Crystal, Symmetry, System, Theory, Result
Ni3C, P6322, -, PBEsol+DMFT, highest long-lived on-site d-electron moment in the paramagnetic (PM) phase 0.060 μB; max. d-shell μ_inst 1.053 μB; quasiparticle mass renormalization 1.366
Ti, Im-3m, -, LDA, density of states N(E) averaged over approximately E_F ± 0.4 eV 2.056 states/eV per atom
La2Rh2Pd2BiSbAs2, P21/m, (2+2) SL, r2SCAN, crystal density 9.235 g cm⁻³; ⟨d_NN⟩ 2.698 Å; unit-cell parameter a 9.101 Å; b-axis lattice constant 4.551 Å; length of lattice vector c 10.22 Å; angle β between the conventional lattice vectors a and c 90.72 °
Cd2TeSSe4, C2/m, (1+1) SL, LDA, mean atomic volume 23 Å³ per atom
Rh3Ir, P63/mmc, -, TM, density of states N(E) averaged over approximately E_F ± 0.4 eV 1.540 states/eV per atom
Nb2Cd3Ir3, R-3m, (2+2) SL, PBEsol, density of states N(E) averaged over approximately E_F ± 0.4 eV 0.512 states/eV per atom
AuSn4Sb, R-3m, -, PBEsol, density of states N(E) averaged over approximately E_F ± 0.4 eV 0.450 states/eV per atom
VTe2, P-3m1, -, PBEsol+DMFT, highest long-lived on-site d-electron moment in the paramagnetic (PM) phase 1.230 μB; max. d-shell μ_inst 2.208 μB; quasiparticle mass renormalization 2.218
RhPt2Al2, Cmmm, -, HSE06, density of states N(E) averaged over approximately E_F ± 0.4 eV 0.179 states/eV per atom
LaAu2Sn2, P4/nmm, -, r2SCAN, theoretical band gap 0.0 eV
CoNiCuAl3, Pmma, (2+2) SL, SOGGA, net spin moment 0.0 Bohr magnetons per atom
LaFePdSb2, P4/nmm, -, LAK, density of states N(E) averaged over approximately E_F ± 0.4 eV 0.759 states/eV per atom
Sr2Zn2In4SnPb, P4mm, 2 + 2 superlattice, PBEsol, ΔH_f -0.3 eV per atom
TiNb, P-3m1, 2 + 2 superlattice, r2SCAN+rVV10, mean atomic volume 18 Å³ per atom
Nb2SeS, Pmm2, 3 + 3 superlattice, PBEsol, mean atomic volume 16 Å³ per atom
Ca2In2S5, -, "two-dimensional crystal, bilayer, 0° twist, S atop In", r2SCAN+rVV10, ionisation energy 5.9 eV